Calculated properties

amorphous SiO2 with 4.1 OH per nm², C atom (in C2H5S; bonded to 2 H, C and S) of the adsorbed product of the step OH* + EtSH → SEt* + H2O, coverage 0.69 per nm² | r2SCAN ΔSCF on r2SCAN+rVV10 geometries (remark: its lab check passed, but had no case like this; one small patch, and a learned potential made the glass; the surface is metastable, as it has a lower form; the product may have lower forms) | C 1s XPS peak position on a binding-energy scale zeroed at the adsorbate-free surface's vacuum level and calibrated with one measured line: 291.19 eV
hydroxylated (-111) surface of monoclinic HfO2 with 2.3 terminal and 2.3 bridging OH groups per nm², C atom (in C12H30HfN3; bonded to 2 H, N and C; one of 5 alike) of the adsorbed product of the step O-H* + Hf(NEt2)4 → O-Hf(NEt2)3* + HNEt2, at a coverage of 0.76/nm² | PBEsol ΔSCF on r2SCAN+rVV10 geometries (remark: its lab check passed, but had no case like this; the product may have lower forms) | C 1s XPS peak position on a binding-energy scale zeroed at the adsorbate-free surface's vacuum level and calibrated with one measured line: 290.55 eV
clean Ru(0001), C atom (in C4H4S; bonded to H and C, and to 3 Ru of the surface) of reacted thiophene (rearranged), at a coverage of 0.99/nm² | PBEsol ΔSCF on r2SCAN+rVV10 geometries (remark: its lab check passed, but had no case like this; other products may be lower) | Fermi-referenced C 1s XPS binding energy calibrated to a single measured peak: 284.33 eV